Simulation summary

Calculations on the etch step (*Ge)Si(OH)3 + H2O(g) → *GeH + Si(OH)4(g) (H2O breaking the last Si-Ge back bond) on Ge(111), with one H on each top Ge atom (1.25 nm² cell) with r2SCAN+rVV10 (remark: its k-points omit Γ, so the gap may be too wide) yield a lowest unoccupied level of the slab (after the step, with any gaseous product gone, relative to vacuum) of -3.20 eV.
With HSE06-D3(BJ)//r2SCAN+rVV10, we obtain for the reaction O-H* + O-Ga(OH)2* → (O)2Ga(OH)* + H2O (condensation; following O-H* + GaMe3 → O-GaMe2* + CH4 and then O-GaMe2* + H2O → O-GaMe(OH)* + CH4 and then O-GaMe(OH)* + H2O → O-Ga(OH)2* + CH4; the grafted Ga is bonded to one O and one OH of the surface) on amorphous SiO$_{2}$ with a surface OH density of 4.1 nm⁻² (A$_{cell}$ = 1.45 nm²) (remark: one patch of a glass that a learned potential made) a lowest unoccupied level of the slab (after the step, with any gaseous product gone, relative to vacuum) of -1.93 eV.